Simulation summary

Within r2SCAN, Ti_{In} in bixbyite In2O3 (Ia-3, no. 206) (q = +1, 6-fold coordinated In site, host In–O bond lengths 2.13–2.23 Å) (remark: such values missed their lab check) is found to have a ΔEB(O 1s) relative to the perfect crystal (initial state, mean of 2 atoms 1.9 Å from the defect centre) of 0.54 eV, a ΔEB(O 1s) relative to the perfect crystal (initial state, mean of 2 atoms 2.0 Å from the defect centre) of 0.55 eV, a ΔEB(O 1s) relative to the perfect crystal (initial state, mean of 2 atoms 2.2 Å from the defect centre) of 0.33 eV and an O 1s EB(defective) − EB(pristine) in the initial-state picture for an atom 4.3 Å from the defect centre of 0.40 eV.